nevskite (bismuth monoselenide)
functional: GFN1-xTB (tight binding)
K0: 61 GPa

KAuZrS3 [Cmcm]
functional: PET-OMAD-S+D3(BJ) (machine-learned potential)
isotropic shear modulus μ (Hill approximation): 29.67 GPa
Hill-averaged Young's modulus: 73.81 GPa
polycrystalline Poisson's ratio ν (Hill average): 0.244
longitudinal sound velocity vl (polycrystalline): 3.929 km s⁻¹
isotropic aggregate VS: 2.286 km s⁻¹
Debye temperature from elastic constants: 275.2 K

InBNP [P3m1], at 12 GPa
functional: PBE0
calculated Eg (direct): 1.580 eV

Al2InN4Y [P-42m]
functional: DFT (PBE)
K0: 144 GPa

PbTiS3 [Pm-3m], at 1.5 GPa
functional: r2SCAN meta-GGA
lattice parameter along the a axis: 4.732 Å
mass density: 5.503 g/cm³
average nearest-neighbor distance: 2.562 Å
shortest Pb nearest-neighbour distance: 3.346 Å
maximum distance from Pb to its first-shell neighbors: 3.346 Å
volumetric strain: -1.700 %
observed: PbTiS3 (tetragonal) at ambient pressure: density 5.74 g/cm³ (calculated from X-ray cell)

ZrSnSe4, sheet
functional: DFT-LDA
workfunction: 6.02 eV

ordered GaSb0.75P0.25 [P-43m]
functional: LDA+SOC
remark: doubtful
DOS within ~0.2 eV of EF: 0.045 states/eV per atom

BaBi2Mn2 [I4/mmm], +1.2% (100) biaxial strain
functional: DFT (PBEsol)
remark: doubtful: the gap is so narrow that the bands may be crossed or inverted
calculated Eg (direct): 0.244 eV

berlinite (aluminum phosphate), [11-20] axis strained uniaxially by -3%
functional: DFT (PBEsol)
mean strain normal to the load axis: 0.398 %

CaO6PbZr2 [Pmm2]
functional: DFT (PBEsol)
lattice parameter along the a axis: 4.060 Å
lattice parameter b: 8.157 Å
lattice constant c: 4.289 Å
mass density: 6.146 g/cm³
average nearest-neighbor distance: 2.106 Å

As2Ni4Ti [P42/mnm], [110] axis strained uniaxially by -1.5%
functional: DFT (PBEsol)
mean strain normal to the load axis: 0.492 %

ordered LiNb0.5Ta0.5O3 [R3]
functional: DFT (PBE)
directional harmonic mean hole mass ⟨1/mh*⟩⁻¹: 1.831 m_0